DFT results

formula & space group & method & result \\
\hline
Cs₄ZnS₃ & P2₁/c & r2SCAN+rVV10 & mean Bader charge (Cs) 0.77 e; mean Bader charge (Zn) 0.76 e; mean Bader charge (S) -1.29 e \\
Zr₃NiAu₂Al₃ & P6̄2m & r2SCAN & mean Bader charge (Zr) 1.63 e; mean Bader charge (Ni) -2.86 e; mean Bader charge (Au) -2.83 e; mean Bader charge (Al) 1.21 e \\
LaY3N4 & P2/c & r2SCAN & mean Bader charge (La) 1.78 e; mean Bader charge (Y) 1.98 e; mean Bader charge (N) -1.93 e \\
LiNbO3-type FeScO₃ & - & r2SCAN+U & mean Bader charge (Fe) 1.90 e; mean Bader charge (Sc) 2.11 e; mean Bader charge (O) -1.34 e \\
Cs₂ScBr₅ & I4mm & r2SCAN+rVV10 & mean Bader charge (Cs) 0.86 e; mean Bader charge (Sc) 1.88 e; mean Bader charge (Br) -0.72 e \\
Ba₂CaPd₄Ge₃ & P4̄m2 & r2SCAN & mean Bader charge (Ba) 1.24 e; mean Bader charge (Ca) 1.30 e; mean Bader charge (Pd) -0.74 e; mean Bader charge (Ge) -0.28 e \\
Y₃RuCu & Pmmn & r2SCAN & mean Bader charge (Y) 1.34 e; mean Bader charge (Ru) -2.45 e; mean Bader charge (Cu) -1.58 e \\
Rb₂HgF₄ & I4/mmm & r2SCAN & mean Bader charge (Rb) 0.91 e; mean Bader charge (Hg) 1.28 e; mean Bader charge (F) -0.78 e \\
Sr₄Fe₃IrSi₄ & Pm & r2SCAN+rVV10 & mean Bader charge (Sr) 1.20 e; mean Bader charge (Fe) 0.06 e; mean Bader charge (Ir) -1.97 e; mean Bader charge (Si) -0.75 e \\
NH₄Ga(NH₃)F₄ & C2/m & r2SCAN+rVV10 & mean Bader charge (Ga) 2.13 e; mean Bader charge (N) -1.18 e; mean Bader charge (H) 0.48 e; mean Bader charge (F) -0.79 e \\
YSc₂AuO & P4/mmm & r2SCAN & mean Bader charge (Y) 1.62 e; mean Bader charge (Sc) 1.45 e; mean Bader charge (Au) -2.94 e; mean Bader charge (O) -1.59 e \\
Nb₄AuC₂ & Cmcm & r2SCAN & mean Bader charge (Nb) 1.37 e; mean Bader charge (Au) -1.64 e; mean Bader charge (C) -1.93 e \\
Sr₆AsS₄ & Cmcm & r2SCAN+rVV10 & mean Bader charge (Sr) 1.43 e; mean Bader charge (As) -2.07 e; mean Bader charge (S) -1.55 e \\
Ac2ZnCrO6 & P4/mmm & r2SCAN+U & mean Bader charge (Zn) 1.37 e; mean Bader charge (Cr) 2.06 e; mean Bader charge (Ac) 2.29 e; mean Bader charge (O) -1.34 e \\
YAg₂Sn & Pmmn & r2SCAN & mean Bader charge (Y) 1.67 e; mean Bader charge (Ag) -0.53 e; mean Bader charge (Sn) -0.62 e \\
YbYSe₃ & Cmcm & r2SCAN+rVV10 & mean Bader charge (Yb) 1.74 e; mean Bader charge (Y) 1.97 e; mean Bader charge (Se) -1.23 e \\
Pd₃VTe₄ & P4̄3m & r2SCAN+rVV10 & mean Bader charge (Pd) -0.29 e; mean Bader charge (V) 1.16 e; mean Bader charge (Te) -0.07 e \\
ordered LaGe₀.₂₅Si₀.₇₅ & Cm & r2SCAN & mean Bader charge (La) 1.24 e; mean Bader charge (Ge) -1.27 e; mean Bader charge (Si) -1.23 e \\
α-Al₂S₃ & - & r2SCAN & mean Bader charge (Al) 2.35 e; mean Bader charge (S) -1.57 e \\
C₁₄H₈Cl₂N₄ & P2₁/c & r2SCAN+rVV10 & mean Bader charge (C) 0.16 e; mean Bader charge (H) 0.08 e; mean Bader charge (N) -0.60 e; mean Bader charge (Cl) -0.24 e \\
NZP-type RbZr₂(PO₄)₃ & - & r2SCAN & mean Bader charge (Rb) 0.91 e; mean Bader charge (Zr) 2.83 e; mean Bader charge (P) 3.91 e; mean Bader charge (O) -1.52 e \\
Yb(CH3ON)2(HCO2)3 & C2 & r2SCAN & mean Bader charge (N) -1.33 e; mean Bader charge (H) 0.26 e; mean Bader charge (Yb) 2.30 e; mean Bader charge (C) 1.66 e; mean Bader charge (O) -1.29 e \\
Na₂Co₂B₁₂O₂₁ & C2/c & r2SCAN+U & mean Bader charge (Na) 0.91 e; mean Bader charge (Co) 1.46 e; mean Bader charge (B) 2.43 e; mean Bader charge (O) -1.62 e \\
Zr₂TaPd₉ & P4/mmm & r2SCAN & mean Bader charge (Zr) 1.80 e; mean Bader charge (Ta) 1.52 e; mean Bader charge (Pd) -0.57 e \\